PET-OMat-S+D3(BJ) (machine-learned potential) run on NaAlSe2 (space group I-42d), uniaxially strained by +1.6% along [110], zero transverse strain (remark: doubtful: it relaxed to a cell whose proportions differ from the given one's by over 8%) finished: strain energy = 0.984 meV/atom, uniaxial stress σ (positive in tension) = 0.728 GPa
r2SCAN run on Nb2VN3 (space group Cm), uniaxial [100] strain of +1.2% finished: longest center-to-vertex distance in the N coordination polyhedron = 2.241 Å, mean lateral strain ε_lat = -0.264 %
revTPSS run on CoSi2 (space group C2/m) (remark: doubtful: it includes the strain energy of another functional's geometry) finished: formation energy per atom = -0.46 eV atom⁻¹ [experiment: CoSi2 (Fm-3m): formation enthalpy = -24.6 kcal/mol (298 K)]
PBEsol run on Ru2CoSn (space group F-43m) finished: calculated density = 10.95 g/cm^3, ⟨dNN⟩ = 2.655 Å, unit-cell parameter a = 6.130 Å, avg. NN distance at the Ru site (8 neighbors) = 2.655 Å
r2SCAN run on AgSbF4 (space group P4/mmm) finished: formation energy per atom = -1.98 eV atom⁻¹
LDA run on IrSF (space group P3m1) finished: mean atomic volume = 14.4 Å3/atom
PET-OMat-S (machine-learned potential) run on Zr3Pd2Ni2Bi2As2 (space group Pm) (remark: without LO-TO splitting) finished: highest Γ-point phonon frequency = 259 cm-1
r2SCAN+rVV10 run on CrV3P4 (space group Pm), +2% biaxial strain in the (001) plane finished: mean density of states in a window of roughly ±0.2 eV centred on EF = 0.541 states/eV per atom